{"compound": "AgGa4AlS8", "space_group": "P-42m", "method": "r²SCAN+SOC", "orientationally averaged effective hole mass (harmonic average) [m_e]": 1.301}
{"compound": "SiMoO5", "space_group": "C2/c", "method": "r2SCAN", "orientationally averaged effective hole mass (harmonic average) [m_e]": 3.577, "highest Γ-point phonon frequency of the simulation cell [cm^-1]": 1071}
{"compound": "In6P5As", "space_group": "P-4m2", "method": "SCAN+rVV10", "orientationally averaged effective hole mass (harmonic average) [m_e]": 0.136}
{"compound": "ZnCdLi2Sb2", "space_group": "R3m", "method": "WC", "remark": "doubtful: the gap is so narrow that the bands may be inverted", "orientationally averaged effective hole mass (harmonic average) [m_e]": 0.074}
{"compound": "ThCs2Br5I", "space_group": "I4mm", "method": "vdW-DF-cx", "remark": "doubtful", "orientationally averaged effective hole mass (harmonic average) [m_e]": 1.272}
{"compound": "InCaO2I", "space_group": "C2/m", "method": "r²SCAN+D3(BJ)-ATM", "orientationally averaged effective hole mass (harmonic average) [m_e]": 0.953}
{"compound": "Cd3Be2S4Se", "space_group": "R3m", "method": "PBEsol", "orientationally averaged effective hole mass (harmonic average) [m_e]": 0.346, "G_VRH [GPa]": 20.24, "VRH-averaged elastic modulus E [GPa]": 55.01, "elastic modulus C11 [GPa]": 85.04, "elastic modulus C12 [GPa]": 45.30}
{"compound": "SnLiP", "space_group": "P3m1", "method": "r2SCAN", "orientationally averaged effective hole mass (harmonic average) [m_e]": 0.441}
{"compound": "ZnMgSe2", "space_group": "Cm", "method": "r²SCAN+D3(BJ)-ATM", "orientationally averaged effective hole mass (harmonic average) [m_e]": 0.420}
{"compound": "Sr2LiAsO", "space_group": "P4/mmm", "method": "r2SCAN", "orientationally averaged effective hole mass (harmonic average) [m_e]": 0.188}
{"compound": "RhYLiSb", "space_group": "F-43m", "method": "PBEsol", "orientationally averaged effective hole mass (harmonic average) [m_e]": 0.314, "G_VRH [GPa]": 56.36, "VRH-averaged elastic modulus E [GPa]": 143.9, "elastic modulus C11 [GPa]": 162.6, "elastic modulus C12 [GPa]": 79.51}
{"compound": "Zn4BeS3Te2", "space_group": "R3m", "method": "PBEsol", "orientationally averaged effective hole mass (harmonic average) [m_e]": 0.271, "G_VRH [GPa]": 29.52, "VRH-averaged elastic modulus E [GPa]": 76.91, "elastic modulus C11 [GPa]": 105.3, "elastic modulus C12 [GPa]": 44.83}
{"compound": "PtMgO3", "space_group": "Cmcm", "method": "r²SCAN+D3(BJ)", "remark": "doubtful", "orientationally averaged effective hole mass (harmonic average) [m_e]": 2.086}
{"compound": "Nb4Co4Ga2BiSb", "space_group": "I-4", "method": "vdW-DF2", "orientationally averaged effective hole mass (harmonic average) [m_e]": 0.603}
{"compound": "Al2AgS3I", "space_group": "Cm", "method": "optB88-vdW", "remark": "doubtful", "orientationally averaged effective hole mass (harmonic average) [m_e]": 0.929}
{"compound": "MgCaTe2", "space_group": "R-3m", "method": "WC", "orientationally averaged effective hole mass (harmonic average) [m_e]": 0.325}
{"compound": "GaIn3P2Sb2", "space_group": "Cm", "method": "HSE06", "remark": "doubtful: the gap is so narrow that the bands may be inverted", "orientationally averaged effective hole mass (harmonic average) [m_e]": 0.091}
{"compound": "Al5NP4", "space_group": "I-4", "method": "PBEsol", "orientationally averaged effective hole mass (harmonic average) [m_e]": 0.840, "G_VRH [GPa]": 52.73, "VRH-averaged elastic modulus E [GPa]": 134.9, "elastic modulus C11 [GPa]": 160.1, "elastic modulus C12 [GPa]": 65.17}
{"compound": "MgCaRb2Sb2", "space_group": "P-4m2", "method": "AK13", "remark": "doubtful", "orientationally averaged effective hole mass (harmonic average) [m_e]": 1.232}
{"compound": "PbSnMg2S2Se2", "space_group": "Cm", "method": "optB88-vdW", "orientationally averaged effective hole mass (harmonic average) [m_e]": 0.493, "enthalpy of mixing ΔH_mix from the C2/m end members MgPbSSe and MgSnSSe [meV atom⁻¹]": 0.246}
{"compound": "Zn2Cd3Te5", "space_group": "I-4m2", "method": "r²SCAN+rVV10", "orientationally averaged effective hole mass (harmonic average) [m_e]": 0.219}
{"compound": "TiGe2C3", "space_group": "P63mc", "method": "GLLB-SC", "orientationally averaged effective hole mass (harmonic average) [m_e]": 0.597}
{"compound": "AgRbS", "space_group": "P4/nmm", "method": "PBEsol", "remark": "doubtful", "orientationally averaged effective hole mass (harmonic average) [m_e]": 0.842}
{"compound": "ZnCd4Se2Te3", "space_group": "R3m", "method": "r2SCAN", "orientationally averaged effective hole mass (harmonic average) [m_e]": 0.230}